First-principles data

hexagonal Dy3FeGaSe7 (space group #173) by r2SCAN meta-GGA (remark: 4f levels left out; 4f moments left out) -> dE_g/dP -20.9 meV/GPa, computed V(dE_g/dV) 1.19 eV, computed derivative of the smallest direct gap with respect to ln V 0.47 eV, normalized volume derivative of the magnetic moment, (V/M)(dM/dV) 0.14, hydrostatic bulk modulus 56.9 GPa
Sr3Co2RhO9 (space group C2) by r²SCAN+U -> dE_g/dP 3.2 meV/GPa, computed V(dE_g/dV) -0.46 eV, computed derivative of the smallest direct gap with respect to ln V 0.04 eV, normalized volume derivative of the magnetic moment, (V/M)(dM/dV) 0.26, hydrostatic bulk modulus 142 GPa
cubic Ba3TeO6 (space group #225) by r2SCAN meta-GGA -> dE_g/dP 91.8 meV/GPa, computed V(dE_g/dV) -9.40 eV, computed derivative of the smallest direct gap with respect to ln V -9.40 eV, hydrostatic bulk modulus 102 GPa
rhombohedral AgNiF6 (space group #148) by r²SCAN+U -> dE_g/dP -33.5 meV/GPa, computed V(dE_g/dV) 1.11 eV, computed derivative of the smallest direct gap with respect to ln V 1.37 eV, normalized volume derivative of the magnetic moment, (V/M)(dM/dV) 0.00, hydrostatic bulk modulus 33.2 GPa